DFT results

r2SCAN predicts that Co4Rh3Pt in Fmm2, no. 42 has a formation energy of 0.0 eV/atom.

r2SCAN+rVV10 predicts that MoPt3P5 in Pca21, no. 29 has a formation energy of -0.6 eV/atom.

r2SCAN gives Au2RuO5 in P1, no. 1 a volume of 20 Å³/atom.

PBEsol gives the (100) surface of Hf3Co2Pd13Sn2 in C2/m a surface energy of 1.9 J/m2.

r2SCAN gives MnGe2 in I4/mcm, no. 140 a density of 7.29 g/cm³, an energy above competing phases of 172 meV/atom, a cohesive energy of 3.59 eV/atom and a states at Fermi level of 0.46 per eV per atom.

r2SCAN gives ZnGeN2 in P3m1 a density of 5.98 g/cm³, a cohesive energy of 3.86 eV/atom and a states at Fermi level of 0.015 per eV per atom.

r2SCAN+U gives CaCu3Ge4O12 in Im-3, no. 204 a net magnetic moment of 0.1 μB/atom.

r2SCAN+rVV10 predicts that ZrSe4 in P4/mcc, no. 124 has a formation energy of -0.9 eV/atom.

r2SCAN gives the (10-1) facet of Y6Fe3Ni in Cm, no. 8 a surface energy of 0.9 J/m2.

r2SCAN gives the (001) surface of Mn2Fe3 in Cmme a work function of 3.9 eV.

r2SCAN gives Ga2MoO5 in P2/c, no. 13 a volume of 11 Å³/atom.

PBEsol+DMFT at 600 K with a fixed double counting gives Zr7Mn2Ru2AlO2 in Imm2 (double counting: fixed, bands: pbesol, kelvin: 600) a magnetic ions' share of the states at the poorer edge of the gap by DMFT, taken as 0 if there is no gap or a wide band sets it of 0.00 %.